Formula; Functional; Remark; Result
germanium-phosphorus-tellurium-selenium glass (20 at.% Ge, 10 at.% P, 18 at.% Te and 52 at.% Se); r2SCAN+rVV10; a learned potential made the glass; "density 4.363 g/cm³; Young's modulus 17.0 GPa; mean coordination 2.51; mean bond length 2.424 Å; formation energy -0.0815 eV/atom"
germanium-antimony-tellurium glass (28 at.% Ge, 8 at.% Sb and 64 at.% Te); r2SCAN+rVV10; a learned potential made the glass; "density 5.553 g/cm³; Young's modulus 22.7 GPa; mean coordination 2.71; mean bond length 2.729 Å; formation energy 0.0455 eV/atom"
(Si0.58Ge0.3Zr0.12)O2 glass; r2SCAN+rVV10; a learned potential made the glass; "density 2.984 g/cm³; Young's modulus 56.4 GPa; mean coordination of the cations 4.12; mean bond length 1.714 Å; formation energy -2.65 eV/atom"
silicon-selenium glass (6 at.% Si and 94 at.% Se); r2SCAN+rVV10; a learned potential made the glass; "density 4.059 g/cm³; Young's modulus 12.2 GPa; mean coordination 2.11; mean bond length 2.343 Å; formation energy 0.00618 eV/atom"
cobalt-iron-zirconium-nickel glass (37 at.% Co, 30 at.% Fe, 20 at.% Zr and 13 at.% Ni); DFT (r2SCAN); a learned potential made the glass; "density 7.973 g/cm³; mean bond length 2.669 Å; formation energy -0.0529 eV/atom"
amorphous Si63B37 oxynitride with 27% N; r2SCAN+rVV10; a learned potential made the glass; "density 2.211 g/cm³; Young's modulus 78.8 GPa; mean coordination of the cations 3.58; mean bond length 1.581 Å; formation energy -2.24 eV/atom"
amorphous Zr60Ti40 oxide; r2SCAN+rVV10; a learned potential made the glass; "density 4.877 g/cm³; Young's modulus 136 GPa; mean coordination of the cations 6.21; mean bond length 2.069 Å; formation energy -3.51 eV/atom"
Si-B-P-O glass (cation ratio Si:B:P = 68:22:10); r2SCAN+rVV10; a learned potential made the glass; "density 2.141 g/cm³; Young's modulus 50.6 GPa; mean coordination of the cations 3.79; mean bond length 1.569 Å; formation energy -2.79 eV/atom"
Si28.1Y9.4O46.9N15.6 glass; r2SCAN+rVV10; a learned potential made the glass; "density 3.342 g/cm³; Young's modulus 109 GPa; mean coordination of the cations 4.59; mean bond length 1.902 Å; formation energy -2.65 eV/atom"
Si-B-P-O glass (cation ratio Si:B:P = 57:33:10); r2SCAN+rVV10; a learned potential made the glass; "density 2.086 g/cm³; Young's modulus 44.8 GPa; mean coordination of the cations 3.68; mean bond length 1.543 Å; formation energy -2.75 eV/atom"
Si27.9Al11.4O36.4N24.3 glass; r2SCAN+rVV10; a learned potential made the glass; "density 2.803 g/cm³; Young's modulus 154 GPa; mean coordination of the cations 4.07; mean bond length 1.729 Å; formation energy -2.17 eV/atom"
amorphous Si94B6 oxynitride with 45% N; r2SCAN+rVV10; a learned potential made the glass; "density 2.634 g/cm³; Young's modulus 145 GPa; mean coordination of the cations 3.91; mean bond length 1.674 Å; formation energy -1.98 eV/atom"
La-Ta-Hf-O glass (cation ratio La:Ta:Hf = 65:29:6); r2SCAN+rVV10; a learned potential made the glass; "density 6.993 g/cm³; Young's modulus 82.6 GPa; mean coordination of the cations 6.64; mean bond length 2.340 Å; formation energy -3.57 eV/atom"
(Hf0.5Ti0.38Zr0.12)O2 glass; r2SCAN+rVV10; a learned potential made the glass; "density 7.040 g/cm³; Young's modulus 137 GPa; mean coordination of the cations 6.24; mean bond length 2.058 Å; formation energy -3.55 eV/atom"
amorphous Si93Y7 oxynitride with 69% N; r2SCAN+rVV10; a learned potential made the glass; "density 3.037 g/cm³; Young's modulus 182 GPa; mean coordination of the cations 4.15; mean bond length 1.784 Å; formation energy -1.66 eV/atom"
amorphous Fe56Co24B20; DFT (r2SCAN); a learned potential made the glass; "density 7.629 g/cm³; mean coordination 12.2; mean bond length 2.457 Å; formation energy 0.0104 eV/atom"